Compound & Space group & System & Theory & Remark & Result & experiment \\
\hline
tetragonal NaLiPo & P4/nmm, #129 & Sb on the Po site (SbPo), site fraction 1/8 & DFT-LDA & - & computed widest gap near the Fermi level 0.895 eV; computed gap between filled and empty levels 0.000 eV & - \\
monoclinic barium lanthanum fluoride BaLaF$_5$ & C2/c, #15 & neutral F monovacancy (VF) (3-fold site), 28-atom supercell & HSE06 hybrid DFT & - & mean outward shift of the defect site's first shell of neighbours 0.009 Å; largest shift of a host atom 0.224 Å & - \\
orthorhombic Ca-Mg-In compound Ca$_3$MgIn & Cmcm, #63 & - & DFT (PBEsol) & - & lowest optical phonon at the zone centre (negative if imaginary) 42.06 cm⁻¹ & - \\
monoclinic lead tin sulfide Pb$_4$SnS$_5$ & C2/m, #12 & - & r2SCAN meta-GGA & - & volume 26.2 Å³ per atom & - \\
hexagonal Mg-Ir-Ni-In compound Mg$_4$IrNiIn$_2$ & P$\bar{6}$m2, #187 & Al on the Mg site (AlMg) (next to 3 In, 3 Ir, 4 Mg and 1 Ni), 25% Al doping & HSE06 hybrid DFT & - & density of states within about 0.4 eV of the Fermi level 0.307 states/eV per atom & - \\
stibnite diantimony trisulfide & Pnma, #62 & Si on the Sb site (SiSb) (3-fold site), site fraction 1/16 & r2SCAN+D3(BJ) & - & computed widest gap near the Fermi level 0.941 eV; computed gap between filled and empty levels 0.941 eV & undoped Sb2S3 (orthorhombic, Pnma): band gap 1.7 eV (300 K) \\
cubic indium selenide In$_3$Se$_4$ & P$\bar{4}$3m, #215 & - & DFT-LDA & - & bulk modulus 28 GPa & - \\
Hf2CoAl8 & Cmmm & Pb substituting for Al (site 1 of 3), 1 in 24 & HSE06 hybrid DFT & - & density of states within about 0.4 eV of the Fermi level 0.300 states/eV per atom & - \\
(010)-oriented orthorhombic indium monobismuthide surface & Pmmn, #59 & t$_{film}$ = 8.5 Å & HISS+SOC & - & density of states within about 0.2 eV of the Fermi level 0.439 states/eV per atom & - \\
tetragonal Ca-Mg-La compound CaMgLa$_2$ & P4/mmm, #123 & Sr on the Ca site (SrCa), site fraction 1/8 & HSE06 hybrid DFT & - & density of states within about 0.4 eV of the Fermi level 0.839 states/eV per atom & - \\
tetragonal hafnium silicide Hf$_3$Si$_2$ & P4/mbm, #127 & Mg on the Hf site (MgHf) (4-fold site), site fraction 1/24 & MS0 & - & density of states within about 0.4 eV of the Fermi level 0.614 states/eV per atom & - \\
rhombohedral In$_5$N$_4$P & R3m, #160 & - & r2SCAN+D4+SOC & - & computed band gap 0.00 eV & - \\
rhombohedral La-Ag-Al compound La$_3$Ag$_2$Al$_7$ & R$\bar{3}$m, #166 & - & HSE06 hybrid DFT & doubtful: it includes the strain energy of another functional's geometry & formation energy -0.54 eV per atom & - \\
orthorhombic Ba-Hg compound BaHg$_2$ & Imma, #74 & Ga on the Hg site (GaHg), site fraction 1/16 & r2SCAN meta-GGA & - & density of states within about 0.4 eV of the Fermi level 0.691 states/eV per atom & - \\
hexagonal gold gallium antimonide Au$_2$Ga$_2$Sb & P6$_3$/mmc, #194 & - & HISS+SOC & - & density of states within about 0.2 eV of the Fermi level 0.279 states/eV per atom & - \\
cubic Zr-Co-Ni-Sn compound ZrCoNiSn & F$\bar{4}$3m, #216 & - & HSE06 hybrid DFT & doubtful: it includes the strain energy of another functional's geometry & formation energy -0.29 eV per atom & - \\